When NdCrO4 (space group I4_1/amd) is calculated with r²SCAN (remark: 4f moments left out), the magnetization M is 0.00 μB per atom.

We ran r2SCAN+rVV10 on La12Sn5Se28 (space group P1) and found that its magnetization M is 0.00 μB per atom.

We ran r²SCAN on Bi31NiO32Se16 (space group P4mm) (remark: the magnetic order is undecided) and found that its magnetization M is 0.01 μB per atom.

We ran r²SCAN on ScMoB4 (space group Immm) and found that its magnetization M is 0.00 μB per atom.

We ran r2SCAN+rVV10 on Zr5SiSb2 (space group I4/mcm) and found that its magnetization M is 0.00 μB per atom.

When BaTi3Nb4O17 (space group Cmcm) is calculated with r²SCAN, the magnetization M is 0.00 μB per atom.

When AgRh2S4 (space group Fd-3m) is calculated with r²SCAN, the magnetization M is 0.00 μB per atom.

When Ba3P2 (space group I-42d) is calculated with HSE06, the magnetization M is 0.00 μB per atom.

When HfSiSe (space group P4/nmm) is calculated with r²SCAN, the magnetization M is 0.00 μB per atom.

We ran r2SCAN+rVV10 on BaCu2Se3 (space group P2_1/m) and found that its magnetization M is 0.00 μB per atom.

We ran r²SCAN on Ca3Pd2AsP2 (space group Cmcm) and found that its magnetization M is 0.00 μB per atom.

We ran r2SCAN+rVV10 on CsDyW2O8 (space group C2/c) (remark: 4f moments left out) and found that its magnetization M is 0.00 μB per atom.